Calculated properties

With DD-PBE0 on HSE06 geometries, we obtain for H in an interstitial position next to a Sc-on-Hf substitution in ferroelectric orthorhombic hafnium(IV) oxide (charge -1, spin 1/2, about C1 symmetry, nucleus: Sc with 7 O at 2.11 to 2.31 Å and 1 H at 2.39 Å, part of the defect, 2.39 Å from the atom with the most spin) (remark: this charge is never the stable one; the electron may be partly the host's own) a spin-up minus spin-down electron count in the atom's Voronoi cell of 0.004 electrons.
With TASK on r2SCAN geometries, we obtain for O-substituted AlSb (F-43m, 3.12% O occupancy on the Sb site, 5.4×10²⁰ cm⁻³) (periodic array of neutral dopants, at the undoped r2SCAN+rVV10 lattice, site symmetry 3m, no spin-orbit coupling) (remark: not checked against measurements) an energy of the L-point electron valley measured from the conduction-band edge, without doping of 0.373 eV, a change with doping in the height of the L valley above the conduction band edge of 0.056 eV and an energy separation of the Γ valley from the lowest conduction band minimum in the undoped crystal of 0.956 eV.
Calculations on a Si atom (bonded to 1 O at 1.59 Å and 3 Si at 2.35 to 2.36 Å; bonded to the added O; 0.9 Å into the Si from the interface) at a Si dangling bond (backed by three Si, a model of the Pb1 centre) with added O (charge -1; 0.2 Å into the Si from the interface) in a stack of Si4O5N2 layer on the (001) surface of silicon with r2SCAN ΔSCF on HSE06 geometries (remark: atoms' shifts narrowly missed their lab check; one small model of the interface; the frozen core made Si's shifts 12% too large in test molecules) yield a Si 2p core-level shift relative to the mean binding energy inside defect-free Si of 0.04 eV.
Calculations on the etch step (*GeH)(*Si)2Si(OH) + H2O(g) + H2O(g) → (*Si)2Si(OH)2 + *GeH2 + H2O(g) (H2O breaking the Si-Ge dimer bond, with a second H2O as the proton's relay) on dimerized Si0.5Ge0.5(100) with OH at the Si end and H at the Ge end of each dimer, on alternating sides of the row (at the Si that starts bonded to O at 1.66, Si at 2.35, Si at 2.36 and Ge at 2.47 Å, whose 2.47 Å bond breaks, 1.22 nm² cell) with transition-state theory on RPBE//r2SCAN+rVV10 (remark: r2SCAN+rVV10 missed its lab check on barriers; one random arrangement of the alloy) yield a log10 of the forward rate constant (s⁻¹) at 25 °C, starting from the adsorbed reactant of -11.4, a log10 of the forward rate constant (s⁻¹) at 250 °C, starting from the adsorbed reactant of -1.9 and a log10 of the forward rate constant (s⁻¹) at 600 °C, starting from the adsorbed reactant of 3.2.